WC-type TaN, Y substituting for Ta, 1 in 18 by HISS → density of states within about 0.4 eV of the Fermi level 0.202 states/eV per atom
wolframite-type ScNbO4 (P2/c), Ta substituting for Sc, 1 in 4 by DFT-LDA → net spin moment of the cell 1.93 μB, largest spin moment on one atom 0.517 μB
TaMo3S4Te4 (Pm), neutral Mo-on-Te antisite (site 2 of 4), 24-atom cell, from the pure elements by r²SCAN+rVV10 → formation energy 3.6 eV
GaSb (P42/mnm), neutral Sb monovacancy, 32-atom cell, Ga-rich by DFT (r2SCAN) (remark: doubtful) → formation energy 2.5 eV
zinc-blende InSb (F-43m), Gd substituting for In, 1 in 16 by LDA+U → theoretical gap between filled and empty levels 0.000 eV
Pd4CuSn (010) (C2/m), 12.9 Å film by hybrid DFT (HSE06) → work function 4.5 eV
La3ScO (R-3m), S substituting for O, 1 in 7 by DFT-LDA → density of states within about 0.4 eV of the Fermi level 1.041 states/eV per atom
Mg2Ga2S2Se3 (P-3m1) by HISS → mean electron effective mass 0.18 m_e